Formula & Case & Theory & Remark & Result \\
\hline
neighbouring Nb_W + F_S defect pair in a free-standing 2H-WS2 monolayer & - & r2SCAN+rVV10 with spin–orbit coupling & such values missed their lab check & (-/0) acceptor level above the valence band 1.77 eV; (-/0) acceptor level below the conduction band -0.06 eV; (0/-1) transition level referenced to vacuum -3.95 eV \\
4H-carborundum & missing C atom neighboring an O-for-C substitution, hk configuration on the C sublattice, M = 0 μB (q = 0) and 1 μB (q = -1), metastable geometry in the 0 charge state & HSE & - & (-/0) acceptor level above the valence band 2.97 eV; (-/0) acceptor level below the conduction band 0.17 eV \\